{"compound": "elemental silicon (Si)", "system": "vacancy-In pair (VSi–InSi), ground-state configuration in each charge state", "method": "DFT-r2SCAN", "remark": "the spin is unsure", "lowest principal value of the force dipole tensor at defect charge q = -1, Fermi level at the top of the valence band (positive when it dilates the crystal) [eV]": -18.3, "intermediate principal component of the defect elastic dipole in charge state -1, Fermi energy at the valence-band maximum, positive for a defect that expands the host [eV]": -1.2, "largest elastic dipole eigenvalue at charge -1, Fermi energy at the valence-band maximum (positive if the lattice expands) [eV]": -1.2}
{"compound": "wz-AlN:Zn,Zr with 8.33% Zn and 8.33% Zr as percentages of all cation sites", "system": "(0001) thin film under +1% biaxial strain, one quasirandom Al40Zn4Zr4N48 supercell", "method": "r2SCAN+rVV10", "remark": "not checked against measurements", "unit-cell dimension a [Å]": 3.196, "c [Å]": 4.975}
{"compound": "gallium(III) nitride (GaN)", "system": "H-vacancy pair (H_i–V_Ga), charge 0, spin 1, about Cs symmetry, nucleus: H with 1 N at 1.03 Å, part of the defect, 2.73 Å from the atom with the most spin", "method": "PBEsol on HSE06 geometries", "¹H isotropic hyperfine coupling constant [MHz]": 0.06, "¹H dipolar hyperfine coupling T (A∥ = a_iso + 2T) [MHz]": -0.71, "Voronoi spin population of the atom [electrons]": 0.009}
{"compound": "AlH2* → AlH* + H* on Al/Ni-terminated NiAl(110)", "method": "RPBE//rev-vdW-DF2", "remark": "this method puts whole depositions too far uphill", "ΔE_rxn (species adsorbed separately) [eV]": -0.09}
{"compound": "zinc telluride (ZnTe)", "method": "HSE06 (partly with r2SCAN force constants) + Boltzmann transport (3- and 4-phonon and isotope scattering)", "remark": "well above measurements, though those samples conduct poorly", "lattice contribution to the thermal conductivity at 200 K [W/m·K]": 29.3, "lattice contribution to the thermal conductivity at 300 K [W/m·K]": 17.9, "lattice contribution to the thermal conductivity at 400 K [W/m·K]": 12.5, "lattice contribution to the thermal conductivity at 600 K [W/m·K]": 7.40, "experimental value": "thermal conductivity = 0.18 W/(cm K), or 18 W/(m K) (cubic, 300 K)"}
{"compound": "methyl-terminated OSG (SiCOH) with Me/Si = 1.0 (Si22C22O33H66 cell)", "system": "reaction Si-CH3 + H2 → Si-H + CH4 of one molecule with one Si-CH3 bond, in the product state for a single 1.86 Å bond selected for its low transition-state energy, attacked Si coordinated by 2 O and 2 C, leaving C by 3 H and 1 Si at 110°, 111° and 112° to that bond", "method": "r2SCAN+rVV10", "remark": "the glass is a bond-switching model", "q_Bader(attacked Si) [e]": 3.01, "net Bader charge on the reacting molecule's attacking H [e]": -0.68}
{"compound": "Ge(100)-(2×1) with two H per dimer, one on each dimer atom", "system": "reaction Ge2H6 → GeH3* + GeH3*, 1.28 nm² surface unit cell, gas-phase pressure of 10 Pa", "method": "transition-state theory on rev-vdW-DF2//r2SCAN+rVV10", "remark": "this method missed its lab check on sticking probabilities; with estimated vibrations", "log10 of the first-order rate constant for reaction of the adsorbed species, in s⁻¹, at 250 °C": -9.3}
{"compound": "the gas-phase reaction Al(Me-amd)(C2H5)2 → Al(Me-amd) + CH3CH2CH2CH3", "system": "Me-amd: N,N'-dimethylacetamidinate", "method": "CCSD(T)//PBE0-D3(BJ)", "remark": "not checked against measurements", "298 K enthalpy of reaction [kJ/mol]": 144.5}